Computed values

## Ge2Ni2PdTa (P4mm, No. 99)
PBEsol+SOC results
magnetic moment: 0.04 μB/atom

## Ag8Cr (I4/mmm, No. 139)
AM05 results
magnetic moment: 0.49 μB/atom

## BaCu3O4 (Cmmm, No. 65), uniaxially strained by +4.5% along [001], zero transverse strain
BEEF-vdW results
magnetic moment: 0.09 μB/atom

## Fe3MnTa2 (R-3m, No. 166)
AM05 results
magnetic moment: 0.92 μB/atom